reaction Ru(EtCp)2* → Ru(EtCp)* + (EtCp)* on Ru(0001) precovered with 10.1 H per nm², A = 1.59 nm² | rev-vdW-DF2 (remark: this method missed its lab check on clean surfaces' barriers; the search may have missed a lower arrangement of the layer; any barrier to entering the layer is left out; DFT didn't follow the whole path) | ETS − E(gas-phase reactant): 0.24 eV
aqueous Si–N hydrolysis of the Si(NH2)2F-NHSiH3 cluster model of SiN_x with water as the attacking species, extra explicit H2O: 3, medium: pure water, mechanism: associative | LC-ωPBE-D3(BJ)/SMD//B3LYP-D4 (remark: this method missed its lab check) | Int3 adduct free energy vs. free reactants (25 °C): 21.9 kJ/mol | ΔG(INT4) vs. separated reactants (adduct, 25 °C): 1.7 kJ/mol | ΔG of the product complex vs. separated reactants (25 °C): -59.7 kJ/mol
the gas-phase dissociation CF3CF=CH2 → CF3CCH2 + F, parent molecule: 2,3,3,3-tetrafluoropropene | r2SCAN-D4//ωB97X-D3(BJ) (remark: not checked against measurements) | bond dissociation energy D_0: 5.14 eV
rhodium metal (space group Fm-3m, no. 225), diffusion of interstitial B, at the top of the highest barrier on the 3D diffusion pathway, 4 Rh neighboring B | r2SCAN | shortest B-Rh interatomic distance: 1.89 angstrom | shortest distance from B to any Rh site of the undistorted host lattice: 1.60 angstrom | B hop length: 1.64 angstrom
W (space group Im-3m), in uniaxial strain normal to (111), lateral lattice held | r2SCAN | ΔV/V0 at 18% tensile strain: 18.0 % | ΔV/V0 at 21% tensile strain: 21.0 % | ΔV/V0 at 24% tensile strain: 24.0 % | ΔV/V0 at 27% tensile strain: 27.0 % | ΔV/V0 at 30% tensile strain: 30.0 % | ΔV/V0 at 33% tensile strain: 33.0 %
hydrogen-covered Si(001) (2×1 reconstruction, lateral strain −3.0%), neutral Sn atom on Si's site, simulation cell of area 2.22 nm² | RPBE//r2SCAN+rVV10 (remark: r2SCAN+rVV10 missed its lab check) | segregation energy from the ninth atomic layer to the top atomic layer (negative if favourable): -0.30 eV | segregation energy from the ninth atomic layer to the second atomic layer (negative if favourable): -0.18 eV | segregation energy from the ninth atomic layer to the third atomic layer (between the dimer rows) (negative if favourable): -0.23 eV | segregation energy from the ninth atomic layer to the third atomic layer (under a dimer row) (negative if favourable): 0.00 eV | segregation energy from the ninth atomic layer to the fourth atomic layer (between the dimer rows) (negative if favourable): -0.22 eV | segregation energy from the ninth atomic layer to the fourth atomic layer (under a dimer row) (negative if favourable): 0.12 eV
(Zn, Ti)-codoped w-AlN with Zn on 25% and Ti on 25% of cation sites, fully relaxed Al24Zn12Ti12N48 supercell, one special quasi-random structure | r2SCAN+rVV10 | mean atomic charge of Al from Bader analysis: 2.50 e | mean atomic charge of Zn from Bader analysis: 1.12 e | mean atomic charge of Ti from Bader analysis: 2.03 e | mean atomic charge of N from Bader analysis: -2.04 e
the gas-phase reaction Al(CH3CH(CH3)O)(CH3)2 + Si(O)(OSiH3)2 → Al(OSi(OSiH3)2(OCH(CH3)2))(CH3)2, second reactant: a molecular model of a silanone, which is an Si=O; surface modeled: silica | PW6B95-D3(BJ)//ωB97X-D3(BJ) (remark: not checked against measurements; the new group bends back onto the metal, which a surface may not allow) | ΔrH(298 K): -339.9 kJ/mol
the gas-phase dissociative electron attachment e⁻ + SnClI2 → SnClI + I⁻ | B2GP-PLYP-D3(BJ)//ωB97X-D3(BJ) (remark: not checked against measurements) | Eth (thermochemical, 0 K): -2.00 eV
tetragonal (P42/nmc) Hf0.5Zr0.5O2 co-doped with 6.25 at.% Al and 6.25 at.% Ta (cation basis), fully relaxed Hf14Zr14Al2Ta2O64 supercell, one special quasi-random structure | HSE06 on r2SCAN+rVV10 geometries (remark: not checked against measurements; the tetragonal cell is distorted, and is tetragonal only on average) | theoretical E_gap (counting any defect levels): 5.44 eV
OH-covered Cu2O(100) (5.6 bridging OH per nm²), a model for native Cu oxide, reaction O-H* + Ru(tmm)(CO)3 → O-Ru(CO)3(tmm·H)* (Ru(tmm)(CO)3 = tricarbonyl(trimethylenemethane)ruthenium) at a full inhibitor layer of aniline (bound by aniline + OH* → C6H6N* + H2O; 4.2 per nm²), less one molecule per cell,, 1.43 nm² slab cell, gas phase at 10 Pa | transition-state theory on HSE06-D3(BJ)//r2SCAN+rVV10 (remark: not checked against measurements; from a constrained structure, not a true saddle; the product can fall back, so it assumes a further step that takes 1 s; with estimated vibrations) | log10 of the net rate per site in s⁻¹ at 150 °C, for this reaction in the absence of competing ones: -25.7 | log10 of the net rate per site in s⁻¹ at 250 °C, for this reaction in the absence of competing ones: -23.4 | log10 of the net rate per site in s⁻¹ at 350 °C, for this reaction in the absence of competing ones: -21.9
α-cristobalite SiO2(101) surface with a single-silanol density of 4.9 nm⁻², reaction O-Ru(EtCp)* + H2O → O-Ru(OH)* + EtCpH (co-reactant's ligand exchange; following O-H* + Ru(EtCp)(dmpd) → O-Ru(EtCp)* + Hdmpd; the grafted Ru is bonded to one O and one OH of the surface; dmpd = 2,4-dimethylpentadienyl), surface supercell of 1.63 nm² | transition-state theory on RPBE//r2SCAN+rVV10 (remark: r2SCAN+rVV10 missed its lab check on barriers; a lower path may exist; a spin crossing wasn't calculated; the products lie above the transition state) | log rate (base 10, s⁻¹ per free site) with the gas at 1 Torr as the initial state, at 100 °C: -6.8 | log rate (base 10, s⁻¹ per free site) with the gas at 1 Torr as the initial state, at 200 °C: -5.2 | log rate (base 10, s⁻¹ per free site) with the gas at 1 Torr as the initial state, at 300 °C: -4.2 | log rate (base 10, s⁻¹ per free site) with the gas at 1 Torr as the initial state, at 400 °C: -3.4 | lg(k/s⁻¹), adsorbed state → TS, at 100 °C: -0.9 | lg(k/s⁻¹), adsorbed state → TS, at 200 °C: 1.8